r²SCAN run on amorphous indium-zinc oxide (1:5 In:Zn), Zn atom (bonded to 4 O; to 5 O without the defect; 3.05 Å from the defect) at interstitial H (charge +1; as a hydroxyl; nearest metals Zn at 2.2 Å, Zn at 2.4 Å, Zn at 2.6 Å, Zn at 2.7 Å and In at 2.8 Å) (remark: not checked against measurements; a learned potential made the glass; without the cell's charged background, about 0.2 eV higher per unit of positive charge; with the core hole its sign may differ) finished: initial-state ΔBE(Zn 1s) vs. the Zn mean in the defect-free film = -0.05 eV, initial-state chemical shift of the Zn 1s XPS binding energy from the same atom's defect-free value = 0.20 eV
r²SCAN run on amorphous gallium-zinc oxide (1:5 Ga:Zn), Zn atom (bonded to 5 O; 3.58 Å from the defect) at an O vacancy (charge 0; the missing O was bonded to 4 Zn; nearest metals Zn at 1.6 Å, Zn at 1.7 Å, Zn at 1.9 Å, Zn at 2.4 Å and Zn at 3.1 Å) (remark: not checked against measurements; a learned potential made the glass; with the core hole its sign may differ) finished: initial-state ΔBE(Zn 1s) vs. the Zn mean in the defect-free film = -0.15 eV, initial-state chemical shift of the Zn 1s XPS binding energy from the same atom's defect-free value = -0.32 eV
r²SCAN run on amorphous indium gallium zinc oxide with an atomic ratio of In:Ga:Zn = 1:3:6, Zn atom (bonded to 4 O; 2.77 Å from the defect) at interstitial H (charge +1; as a hydroxyl; nearest metals Zn at 2.3 Å, Zn at 2.4 Å, Zn at 2.8 Å, Zn at 2.9 Å and In at 2.9 Å) (remark: not checked against measurements; a learned potential made the glass; without the cell's charged background, about 0.2 eV higher per unit of positive charge; with the core hole its sign may differ) finished: initial-state ΔBE(Zn 1s) vs. the Zn mean in the defect-free film = 0.34 eV, initial-state chemical shift of the Zn 1s XPS binding energy from the same atom's defect-free value = 0.28 eV
r²SCAN run on amorphous indium-zinc oxide (1:3 In:Zn), Zn atom (bonded to 4 O; 3.04 Å from the defect) at an O vacancy holding one H (charge -1; as H on metal; the missing O was bonded to 2 In and 2 Zn; nearest metals Zn at 2.1 Å, In at 2.2 Å, In at 2.3 Å, Zn at 2.8 Å and Zn at 3.0 Å) (remark: not checked against measurements; a learned potential made the glass; it may ionize in a larger cell; metals trap two of the electrons, and in HSE06 such forms are almost never as stable as charge +1; without the cell's charged background, about 0.2 eV higher per unit of positive charge; with the core hole its sign may differ) finished: initial-state ΔBE(Zn 1s) vs. the Zn mean in the defect-free film = 0.14 eV, initial-state chemical shift of the Zn 1s XPS binding energy from the same atom's defect-free value = -0.02 eV
r²SCAN run on amorphous gallium-zinc oxide (1:1 Ga:Zn), Zn atom (bonded to 4 O; 3.57 Å from the defect) at an O vacancy holding one H (charge +1; as H on metal; the missing O was bonded to 2 Ga and 2 Zn; nearest metals Ga at 1.8 Å, Ga at 2.1 Å, Zn at 2.4 Å, Zn at 2.4 Å and Zn at 3.5 Å) (remark: not checked against measurements; a learned potential made the glass; without the cell's charged background, about 0.2 eV higher per unit of positive charge; with the core hole its sign may differ) finished: initial-state ΔBE(Zn 1s) vs. the Zn mean in the defect-free film = -0.23 eV, initial-state chemical shift of the Zn 1s XPS binding energy from the same atom's defect-free value = -0.12 eV
r²SCAN run on amorphous indium gallium zinc oxide with an atomic ratio of In:Ga:Zn = 5:1:6, Zn atom (bonded to 4 O; 3.59 Å from the defect) at an O vacancy with one H 3.7 Å away (charge -1; as H on metal; the missing O was bonded to 2 In and 2 Zn; the metals nearest to the vacant site are Zn at 1.8 Å, In at 2.0 Å, Zn at 2.3 Å, In at 2.7 Å and In at 3.4 Å) (remark: not checked against measurements; a learned potential made the glass; it may ionize in a larger cell; metals trap two of the electrons, and in HSE06 such forms are almost never as stable as charge +1; without the cell's charged background, about 0.2 eV higher per unit of positive charge; with the core hole its sign may differ) finished: initial-state ΔBE(Zn 1s) vs. the Zn mean in the defect-free film = -0.15 eV, initial-state chemical shift of the Zn 1s XPS binding energy from the same atom's defect-free value = -0.01 eV
r²SCAN run on amorphous indium-zinc oxide (1:2 In:Zn), Zn atom (bonded to 4 O; 2.35 Å from the defect) at interstitial H (charge -1; as a hydroxyl; nearest metals Zn at 2.2 Å, Zn at 2.4 Å, Zn at 2.5 Å, In at 2.7 Å and In at 2.7 Å) (remark: not checked against measurements; a learned potential made the glass; metals trap two of the electrons, and in HSE06 such forms are almost never as stable as charge +1; includes a lasting rearrangement of the glass; without the cell's charged background, about 0.2 eV higher per unit of positive charge; with the core hole its sign may differ) finished: initial-state ΔBE(Zn 1s) vs. the Zn mean in the defect-free film = -0.12 eV, initial-state chemical shift of the Zn 1s XPS binding energy from the same atom's defect-free value = 0.12 eV
r²SCAN run on glassy InGaZnO4, Zn atom (bonded to 5 O; to 4 O without the defect; 3.25 Å from the defect) at an O vacancy with one H 2.3 Å away (charge -1; as H on metal; the missing O was bonded to 1 In and 2 Ga; the metals nearest to the vacant site are Ga at 1.5 Å, Zn at 1.6 Å, Zn at 2.3 Å, Ga at 2.5 Å and Ga at 3.0 Å) (remark: not checked against measurements; a learned potential made the glass; metals trap two of the electrons, and in HSE06 such forms are almost never as stable as charge +1; without the cell's charged background, about 0.2 eV higher per unit of positive charge; with the core hole its sign may differ) finished: initial-state ΔBE(Zn 1s) vs. the Zn mean in the defect-free film = -0.22 eV, initial-state chemical shift of the Zn 1s XPS binding energy from the same atom's defect-free value = -0.27 eV
r²SCAN run on amorphous gallium-zinc oxide (1:2 Ga:Zn), Zn atom (bonded to 4 O; 3.50 Å from the defect) at an O vacancy (charge +2; the missing O was bonded to 1 Ga and 2 Zn; nearest metals Zn at 2.4 Å, Ga at 2.4 Å, Zn at 3.0 Å, Zn at 3.2 Å and Zn at 3.5 Å) (remark: not checked against measurements; a learned potential made the glass; without the cell's charged background, about 0.2 eV higher per unit of positive charge; with the core hole its sign may differ) finished: initial-state ΔBE(Zn 1s) vs. the Zn mean in the defect-free film = 0.58 eV, initial-state chemical shift of the Zn 1s XPS binding energy from the same atom's defect-free value = 0.22 eV
r²SCAN run on amorphous indium-zinc oxide (1:1 In:Zn), Zn atom (bonded to 4 O; 3.48 Å from the defect) at an O vacancy holding one H (charge -1; as H on metal; the missing O was bonded to 1 In and 2 Zn; nearest metals Zn at 1.7 Å, In at 1.9 Å, Zn at 2.0 Å, Zn at 3.1 Å and Zn at 3.4 Å) (remark: not checked against measurements; a learned potential made the glass; it may ionize in a larger cell; metals trap two of the electrons, and in HSE06 such forms are almost never as stable as charge +1; without the cell's charged background, about 0.2 eV higher per unit of positive charge; with the core hole its sign may differ) finished: initial-state ΔBE(Zn 1s) vs. the Zn mean in the defect-free film = 0.31 eV, initial-state chemical shift of the Zn 1s XPS binding energy from the same atom's defect-free value = -0.01 eV
r²SCAN run on amorphous In-Zn oxide (In:Zn = 2:1), Zn atom (bonded to 5 O; 3.85 Å from the defect) at interstitial H (charge +1; as a hydroxyl; nearest metals Zn at 2.4 Å, In at 2.6 Å, In at 2.8 Å, In at 2.8 Å and In at 3.4 Å) (remark: not checked against measurements; a learned potential made the glass; includes a lasting rearrangement of the glass; without the cell's charged background, about 0.2 eV higher per unit of positive charge; with the core hole its sign may differ) finished: initial-state ΔBE(Zn 1s) vs. the Zn mean in the defect-free film = -0.27 eV, initial-state chemical shift of the Zn 1s XPS binding energy from the same atom's defect-free value = -0.10 eV
r²SCAN run on amorphous gallium-zinc oxide (2:1 Ga:Zn), Zn atom (bonded to 4 O; 3.64 Å from the defect) at interstitial H (charge -1; as H on metal; nearest metals Ga at 1.5 Å, Ga at 2.6 Å, Ga at 2.8 Å, Ga at 3.1 Å and Zn at 3.1 Å) (remark: not checked against measurements; a learned potential made the glass; usually not the lowest form at this charge; includes a lasting rearrangement of the glass; without the cell's charged background, about 0.2 eV higher per unit of positive charge; with the core hole its sign may differ) finished: initial-state ΔBE(Zn 1s) vs. the Zn mean in the defect-free film = -0.41 eV, initial-state chemical shift of the Zn 1s XPS binding energy from the same atom's defect-free value = -0.02 eV
r²SCAN run on amorphous indium gallium zinc oxide with an atomic ratio of In:Ga:Zn = 1:4:1, Zn atom (bonded to 4 O; 3.48 Å from the defect) at interstitial H (charge -1; as a hydroxyl; nearest metals Ga at 2.4 Å, In at 2.7 Å, Ga at 3.0 Å, Ga at 3.3 Å and Ga at 3.4 Å) (remark: not checked against measurements; a learned potential made the glass; metals trap two of the electrons, and in HSE06 such forms are almost never as stable as charge +1; includes a lasting rearrangement of the glass; without the cell's charged background, about 0.2 eV higher per unit of positive charge; with the core hole its sign may differ) finished: initial-state ΔBE(Zn 1s) vs. the Zn mean in the defect-free film = 0.33 eV, initial-state chemical shift of the Zn 1s XPS binding energy from the same atom's defect-free value = 0.84 eV
r²SCAN run on amorphous gallium-zinc oxide (5:1 Ga:Zn), Zn atom (bonded to 4 O and 1 H; to 4 O without the defect; 1.85 Å from the defect) at interstitial H (charge -1; as H on metal; nearest metals Ga at 1.6 Å, Zn at 1.9 Å, Ga at 3.0 Å, Ga at 3.2 Å and Ga at 3.2 Å) (remark: not checked against measurements; a learned potential made the glass; usually not the lowest form at this charge; without the cell's charged background, about 0.2 eV higher per unit of positive charge; with the core hole its sign may differ) finished: initial-state ΔBE(Zn 1s) vs. the Zn mean in the defect-free film = 0.19 eV, initial-state chemical shift of the Zn 1s XPS binding energy from the same atom's defect-free value = -0.07 eV